Computed values

KTlO2 [R-3m] / PBEsol / density: 7.318 g/cm³ / mean distance to the nearest neighbour: 2.420 Å / lattice constant a: 3.449 Å / lattice constant c: 18.20 Å / mean distance from the K site to its 6 nearest neighbours: 2.708 Å [experiment: a = 3.43, c = 18.3 Å (α-NaFeO2 type)]
β-cristobalite-type germanium(IV) oxide [I-42d] / PBEsol / density: 3.594 g/cm³ / mean distance to the nearest neighbour: 1.754 Å / lattice constant a: 5.078 Å / lattice constant c: 7.498 Å / mean distance from the O site to its 2 nearest neighbours: 1.754 Å [experiment: GeO2 (amorphous, vitreous): density = 3.637 g/cm³ (298 K)]
PtNiSi4 [R-3m] / r2SCAN / density: 6.946 g/cm³ / mean distance to the nearest neighbour: 2.364 Å / lattice constant a: 3.953 Å / lattice constant c: 19.41 Å / mean distance from the Pt site to its 8 nearest neighbours: 2.475 Å
BeO [P42/mnm] / PBEsol / density: 2.924 g/cm³ / mean distance to the nearest neighbour: 1.614 Å / lattice constant a: 4.601 Å / lattice constant c: 2.684 Å / shortest distance from Be to another atom: 1.614 Å [experiment: density = 2.69 g/cm³ (rutile, high-temperature form, above about 2050 C), a = 4.75, c = 2.74 Å (β, high-temperature phase, prepared at 2100 C, X-ray diffraction)]